First-principles data

wurtzite AlN [#186], O-Y pair (O$_{\mathrm{N}}$–Y$_{\mathrm{Al}}$), charge 0, spin 1/2, about C1 symmetry, nucleus: Al with 4 N at 1.86 to 1.90 Å, 3.09 Å from the atom with the most spin | DD-PBE0 on HSE06 geometries (remark: this charge is never the stable one; the sign means little, as η is near 1) | ²⁷Al nuclear quadrupole coupling constant (NQCC): 2.21 MHz
corundum (Al$_2$O$_3$), C-Zr pair (C$_{\mathrm{Al}}$–Zr$_{\mathrm{Al}}$), charge -1, spin 1/2, about C1 symmetry, nucleus: Al with 6 O at 1.81 to 2.04 Å, 3.13 Å from the atom with the most spin | DD-PBE0 on HSE06 geometries (remark: this charge is never the stable one) | ²⁷Al nuclear quadrupole coupling constant (NQCC): 3.86 MHz | atomic spin population (Voronoi partitioning): 0.006 electrons